Computed values

PBEsol run on SrCuGa6 [P4/mmm], neutral Ga vacancy (next to 2 Cu and 3 Ga), 32-atom cell finished: near-Fermi-level density of states (DOS, window half-width ≈ 0.4 eV) = 0.289 states/eV per atom
HSEsol run on HfV2Ga4 [I4/mmm], (101) surface, 12.0 Å film finished: near-Fermi-level density of states (DOS, window half-width ≈ 0.2 eV) = 0.372 states/eV per atom
HSE06 run on Pb2Sn2Se3Te [Pmmm], neutral Te vacancy, 32-atom cell, from the pure elements (remark: doubtful: it includes the strain energy of another functional's geometry) finished: formation energy = 2.05 eV
HSE06 run on ordered Ge₀.₂₅Si₀.₇₅(110) surface [I-42d, No. 122], 7.8 Å film, hydrogen-capped finished: E_vac − E_CBM = 3.21 eV
HSE06 run on La₃Pt₃InGaSn [Pm, No. 6] finished: volume per atom = 23.1 Å³/atom
PBEsol run on LiAlSi₂O₆ [C222, No. 21] finished: a-axis length = 5.270 angstrom, lattice parameter b = 9.112 angstrom, c-axis lattice parameter = 5.487 angstrom, volumetric mass density = 2.345 g cm⁻³, mean nearest-neighbour (NN) spacing = 1.670 angstrom, average distance from Si to its 4 nearest neighbors = 1.623 angstrom; vs observed: LiAlSi2O6 (spodumene, C2/c): density 3.188 g/cm³
MEAM (force field) run on Ti₄Co₃ [P6₃/m, No. 176] finished: frequency of the lowest Γ-point optical mode (negative values denote imaginary frequencies) = 141.2 1/cm
PET-OMAD-S (machine-learned potential) run on W₃Si₅C₈ [Pm, No. 6], neutral missing W atom (site 1 of 3), 64-atom cell, from the pure elements finished: formation energy = 2.15 eV
PBEsol run on Cs2AgAuCl2Br4 [I4/mmm] finished: CBM effective mass = 0.24 mₑ
SCAN run on ordered Sc₂Te₀.₅Se₂.₅ [C2, No. 5] (remark: doubtful: it includes the strain energy of another functional's geometry) finished: energy of mixing ΔE_mix (reference states: Sc₂Te₃ and Sc₂Se₃, both in space group R-3c) = 16.39 meV per atom
HSE06 run on TiMo₂SiC₄(11-20) surface [P3m1, No. 156], 6.6 Å film (remark: doubtful: this k-mesh is coarse for a metal) finished: E_vac − E_CBM = 4.09 eV
r2SCAN run on Cd6Zn2SSe7 [P3m1], neutral Se vacancy (site 4 of 7), 48-atom cell finished: theoretical largest spacing between adjacent energy levels near the Fermi level = 1.300 eV, theoretical HOMO-LUMO energy gap ΔE_HL = 1.300 eV
HSE06+D3(BJ) run on MoSTe [Pnma, No. 62], N dopant on a S site, 1 in 8 (remark: doubtful) finished: M_tot per cell = 0.000 μB, largest atomic spin magnetic moment = 0.000 μB
r2SCAN run on TaIrSi [Pnma, No. 62], Ti dopant on a Ta site, 1 in 8 finished: substitutional energy = -0.62 eV
HSEsol run on Pt₅Ni₃Si₈ [Pm, No. 6], Ru dopant on a Ni site (site 1 of 3), 1 in 6 finished: near-Fermi-level density of states (DOS, window half-width ≈ 0.4 eV) = 0.177 states/eV per atom
PBEsol run on K2NaNbSe4 [I-42m], (001) surface, 10.9 Å film finished: surface energy = 0.27 J m⁻²
HSE06 run on ScPtAgIn [F-43m, No. 216] finished: near-Fermi-level density of states (DOS, window half-width ≈ 0.2 eV) = 0.404 states/eV per atom, ⟨v_F⟩ = 7.049 10⁵ m/s
sX-LDA run on GeSi5 [P2/c], (001) surface, 12.3 Å film, hydrogen-capped finished: ionization potential = 5.35 eV
PBEsol run on BaYPt₂(110) surface [P4/mmm, No. 123], 10.1 Å film finished: work function φ = 2.62 eV
r2SCAN+D3(BJ)-ATM run on Sr₅Au₂Ga [Fmmm, No. 69], neutral missing Sr atom (9-fold site), 32-atom cell finished: near-Fermi-level density of states (DOS, window half-width ≈ 0.4 eV) = 0.690 states/eV per atom
HSE06+D3 run on PbMnBr₄ [P2/m, No. 10], 2D sheet, 3 layers finished: cleavage energy E_cl = 0.14 J m⁻²
r2SCAN+SOC run on IrF₃(11-20) surface [R-3c, No. 167], 12.4 Å film finished: theoretical lowest direct band-gap energy E_dir = 0.541 eV
AM05+SOC run on MnAl2 [Fddd], Si substituting for Al, 25% Si (remark: doubtful: the cells may differ in a second way, such as a distortion that only some of them made, so their differences needn't come from the stated change) finished: near-Fermi-level density of states (DOS, window half-width ≈ 0.4 eV) = 0.607 states/eV per atom, M_tot per cell = 2.538 μB, largest atomic spin magnetic moment = 1.506 μB, max. abs. orbital moment on a single atom = 0.021 μB
r2SCAN run on K₂Cd₂STe₂ [C2/m, No. 12], Se dopant on a S site, 1 in 4 finished: substitutional energy = 0.19 eV
r2SCAN run on Ta4N5 [I4/m], Sb substituting for Ta, 1 in 16 finished: near-Fermi-level density of states (DOS, window half-width ≈ 0.4 eV) = 0.185 states/eV per atom
r2SCAN run on LiNbO3-type ZnGeO₃ [R3c, No. 161] finished: direction-averaged hole mass m_h (harmonic mean) = 2.457 mₑ
N12-SX run on Sn3SiGe4C8 [Fmm2] (remark: doubtful: it includes the strain energy of another functional's geometry) finished: energy of mixing ΔE_mix (reference states: SiGeC₂ and SnGeC₂, both in space group P-4m2) = 7.053 meV per atom
MACE-MPA-0 (machine-learned potential) run on Ti₈Al₂CN₃O₂ [Cm, No. 8] finished: formation energy from the elements = -1.60 eV atom⁻¹
PBEsol+DMFT run on RhNiCu₂(010) surface [C2/m, No. 12], 3.8 Å film finished: theoretical bandgap energy = 0.00 eV
r2SCAN run on Y2ZnAl3 [Fmmm] finished: a-axis length = 7.195 angstrom, lattice parameter b = 8.958 angstrom, c-axis lattice parameter = 15.51 angstrom
PBEsol run on CrRuIrGa(110) surface [F-43m, No. 216], 8.4 Å film (remark: not the ground state) finished: near-Fermi-level density of states (DOS, window half-width ≈ 0.2 eV) = 1.023 states/eV per atom, spin polarisation in the vicinity of the Fermi level = 48.07 %, largest atomic spin magnetic moment = 2.160 μB
r2SCAN run on Ag₂Al [P2/m, No. 10], Mg dopant on an Ag site (next to 10 Ag and 2 Al), 1 in 16 finished: substitutional energy = -0.32 eV